Simulation summary

atomic H adsorbed on fluorinated α-Al2O3(1-102), with 8.2 terminal F and 8.2 bridging F per nm², coverage of 0.82 nm⁻² / r²SCAN+rVV10 (remark: the surface is metastable, as it has a lower form) / shortest nonbonded distance from adsorbate H to surface F: 2.74 Å
WCl6 + SiH3N(CH3)2 → W(N(CH3)2)Cl5 + SiH3Cl (ligand exchange, gas phase) / transition-state theory with Eckart tunneling on PW6B95-D3(BJ)//ωB97X-D3(BJ) (remark: not checked against measurements; part of the path wasn't followed, so the barrier may be higher) / log10 of the rate constant in cm³ molecule⁻¹ s⁻¹ (100 °C, high-pressure limit): -28.4 / log10 of the rate constant in cm³ molecule⁻¹ s⁻¹ (200 °C, high-pressure limit): -25.8 / log10 of the rate constant in cm³ molecule⁻¹ s⁻¹ (300 °C, high-pressure limit): -24.1 / log10 of the rate constant in cm³ molecule⁻¹ s⁻¹ (400 °C, high-pressure limit): -22.8
the gas-phase ion-pair formation e⁻ + CHClI → CHI⁺ + Cl⁻ + e⁻ / CCSD(T)//ωB97X-D3(BJ) (remark: not checked against measurements) / thermochemical threshold energy at 0 K: 8.62 eV
aqueous-phase HF attack cleaving the Nb–N linkage of the NbO(OH)2-NHNbO(OH)2 cluster representing an oxidized niobium nitride surface, 3 added explicit waters, c(etchant) = 1 mol/L, via initial addition of the new group to the metal / ωB97M-V/SMD//B3LYP-D4 (remark: this method missed its lab check; the change with temperature is unreliable; the metal has fewer neighbors than in many solids, so may react far more easily than its film; the metal may hold too few waters; ωB97M-V's barriers on metals are below measured ones; forms with a further bridge, which can be much lower, were left out) / Gibbs energy barrier at 80 °C (largest rise from the reactants or any minimum reached first): 42.4 kJ/mol / log10 of the Eyring rate per bond in s⁻¹ (80 °C, 1 mol/L of etchant): 6.6
clean (0001) surface of ruthenium, reaction [C6H17N2Si]* + HfCl4 → Cl* + [C6H17N2Si]HfCl3* at a full inhibitor layer of bis(dimethylamino)dimethylsilane (bound by SiMe2(NMe2)2 → SiC6H17N2* + ½ H2; 1.9 per nm²), 1.57 nm² supercell / r²SCAN+rVV10 (remark: not checked against measurements; from a constrained structure, not a true saddle; the constraint may raise the top) / transition-state energy (relative to the separated reactants): 0.24 eV / activation barrier (from the adsorbed state): 1.10 eV
otherwise H-saturated Ge(001)(2×1), reaction SiH3* + H* → SiH2* + H2(g) (elimination from an adsorbed fragment; the group's H leaves with the other site's H) at the two atoms of one dimer (Ge-SiH3 and Ge-H), 2.56 nm² surface cell / HSE06-D3(BJ)//r²SCAN+rVV10 (remark: not checked against measurements; the path's product lies well above the lowest) / reaction energy (to the adsorbed products, before desorption): 2.33 eV
gas-phase reaction Rh(MeCp)(CO)2 + H2 → RhH(CO)2 + MeCpH / PBE0-D3(BJ) (remark: not checked against measurements; the saddle lies below the separated products; oxidative addition wasn't searched) / activation enthalpy at 298 K (one step, from separated reactants): 133.4 kJ/mol / activation entropy at 298 K and 1 bar (one step, from separated reactants): -108 J/(mol K)
aqueous half-reaction [RuF(OH)3(H2O)2] + e⁻ ⇌ [RuF(OH)3(H2O)2]⁻ / PBE0-D3(BJ)/SMD//B3LYP-D4 with 12 explicit outer waters (remark: the method's mean absolute error on like measurements is 0.19 V) / standard reduction potential vs SHE: 0.27 V
gaseous RuCp(SiH3)(CO)2⁻, doublet, anion of: dicarbonyl(cyclopentadienyl)(silyl)ruthenium / ωB97X-D3(BJ) / Hirshfeld charge on the Ru atom: 0.23 e / Hirshfeld charge on the cyclopentadienyl ligand: -0.42 e / Hirshfeld charge on the silyl ligand: -0.27 e / least positive Hirshfeld charge on one carbonyl ligand: -0.29 e / most positive Hirshfeld charge on one carbonyl ligand: -0.24 e / Hirshfeld spin population on the Ru atom: 0.40
the aqueous equilibrium [Zr(OH)2(H2O)6]²⁺ + C2H2O4 ⇌ [Zr(C2O4)(H2O)6]²⁺ + 2 H2O, ligand, in any protonation state: oxalate / r²SCAN-D4/SMD//B3LYP-D4 with no outer waters (remark: not checked against measurements, and ωB97M-V/SMD's mean absolute error on binding constants is 8.1 log units) / log10 of the equilibrium constant at 25 °C: 9.8
Al4Ca in I4/mmm, off-center Cl on Al's site, the 4e Al site / r²SCAN + defect scattering theory (remark: not checked against measurements; a host atom left its site as it relaxed) / residual resistivity in the dilute limit (averaged over directions): 30.5 μΩ cm per at.% / residual resistivity in the dilute limit (along a): 14.7 μΩ cm per at.% / residual resistivity in the dilute limit (along c): 62.0 μΩ cm per at.%
rutile-phase TiO2 containing 1 Ga and 1 V in place of Ti atoms per 8 formula units, lowest-energy configuration found, relaxed to zero stress, space group P1, ideal rutile axes with a ≤ b, single domain at 0 K and constant strain / r²SCAN+rVV10 with PBEsol's Born charges and ε∞ (remark: this method missed its lab check; the cell is polar, so this may be a frozen ferroelectric's response; undoped rutile TiO2 comes out much too soft) / permittivity between fields of ±1 MV/cm (along c): 67.2 / polarization induced by 1 MV/cm (along c, in the stiffer sense): 5.85 μC/cm² / energy density stored at 1 MV/cm (along c, in the stiffer sense): 2.92 J/cm³ / polarization induced by 1 MV/cm (along c, in the softer sense): 5.86 μC/cm² / energy density stored at 1 MV/cm (along c, in the softer sense): 2.94 J/cm³
an O vacancy in a stack of monoclinic HfO2(010) between TiN(001) electrodes with 7.5 more O per nm², 4.6 Å from the electrode's outer plane at interface 1, in the monoclinic HfO2, at a site bonded to 4 Hf, 9.4×10¹³ per cm² / r²SCAN (remark: one site in one model; only metastable here; not checked against measurements) / formation energy at the electrode's Fermi level (against O2 molecules): 6.09 eV / scavenging energy to move this site's O into the electrode (negative if favourable) (on an inner site of the electrode's N, which is pushed towards the interface or into it): 5.39 eV / scavenging energy to move this site's O into the electrode (negative if favourable) (in a vacancy of N that the electrode already has): 0.91 eV / energy to move this site's O to the nearer interface (negative if favourable): 3.79 eV
interstitial N at the Σ5 (310)[001] symmetric tilt grain boundary in θ-CuAl2, 1 solute atom per 0.91 nm² / RPBE (remark: not checked against measurements) / segregation energy from an interstitial site in bulk CuAl2 (negative if bound) (most stable site): -0.17 eV
BF3 adsorbed on Si(110), with one H on each top Si atom, coverage 0.80 per nm², intact / RPBE-D3//r²SCAN+rVV10 (remark: not checked against measurements) / adsorption energy (negative if bound): -0.13 eV
amorphous In-Ga-Zn-O (In:Ga:Zn = 1:1:2), Zn atom (bonded to 4 O at 1.91 to 2.04 Å), quenched sample no. 6, free of defects / HSE06 on r²SCAN geometries (remark: such values missed their lab check; a learned potential made the glass) / quadrupole coupling C_Q of ⁶⁷Zn: -19.6 MHz
t-Hf0.5Zr0.5O2 (P42/nmc), in-plane cell vectors of the polar phase's (111) plane scaled by 0% biaxial strain, own orientation of lowest energy, one special quasi-random Hf16Zr16O64 cell / r²SCAN+rVV10 (remark: not checked against measurements) / shortest edge of the pseudocubic cell: 5.062 Å / middle edge of the pseudocubic cell: 5.063 Å / longest edge of the pseudocubic cell: 5.199 Å
rutile GeO2 in P42/mnm, N on O's site next to interstitial H, in its lowest form at each charge / DD-r²SCAN (remark: the supercell may bias an open shell's anisotropy; not checked against measurements) / slope of the formation energy with tensile biaxial strain in the (001) plane (charge +1, Fermi level at the valence band top): -107 meV/% / slope of the formation energy with tensile strain under uniaxial stress along [100] (charge +1, Fermi level at the valence band top, minimum over orientations): -70 meV/% / slope of the formation energy with tensile strain under uniaxial stress along [100] (charge +1, Fermi level at the valence band top, maximum over orientations): 13 meV/%
dissociation of an isolated RuCl2Br2 molecule into RuClBr2 and Cl⁻ upon capture of a free electron / r²SCAN-D4//ωB97X-D3(BJ) (remark: not checked against measurements) / thermochemical threshold energy at 0 K: -0.91 eV
splitting of SiHOCH3* into CH3O* and SiH* on the NbSi2(10-12) surface with silicon as the outermost layer / rev-vdW-DF2 (remark: not checked against measurements; the surface itself rearranges) / reaction energy (each species adsorbed separately): -0.46 eV
cubic yttrium oxide, carbon–vacancy pair moving on the oxygen sublattice, path: the lowest for long-range travel, charge 0 / GGA-PBEsol (remark: a rival form or path lies close; not checked against measurements) / migration volume (positive if pressure raises the barrier): 9.1 Å³ / slope of the migration barrier with tensile biaxial strain in the (001) plane (minimum over orientations): -193 meV/% / slope of the migration barrier with tensile biaxial strain in the (001) plane (maximum over orientations): 12 meV/% / slope of the migration barrier with tensile strain under uniaxial stress along [110] (minimum over orientations): -92 meV/% / slope of the migration barrier with tensile strain under uniaxial stress along [110] (maximum over orientations): 16 meV/%
alpha-AlF3 (01-12), 5-fold coordinated site, reaction AlBr3* → Al vacancy + AlBr3(g) at a top Al atom (originally bonded to 5 F), 1.92 nm² surface cell / ωB97M-V//r²SCAN+rVV10 (remark: not checked against measurements; a state may be metastable) / desorption energy of the etch product: 2.78 eV
the gas-phase dissociative ionization e⁻ + NiOF → NiF⁺ + O + 2 e⁻ / CCSD(T)//ωB97X-D3(BJ) (remark: not checked against measurements; a large triples correction) / thermochemical threshold energy at 0 K: 13.39 eV
N2 adsorbed on hydroxylated monoclinic HfO2(-111), with 2.3 terminal OH, 2.3 bridging OH and 2.3 H2O per nm², molecular adsorbate, areal density 0.76 nm⁻² / r²SCAN+rVV10 / deformation energy of the surface: 0.04 eV / deformation energy of the adsorbate: 0.00 eV / interaction energy of the deformed adsorbate and surface: -0.34 eV / nonlocal dispersion term of the adsorption energy: -0.14 eV / zero-point energy change on adsorption: 0.04 eV / highest harmonic wavenumber of the adsorbate: 2426 cm-1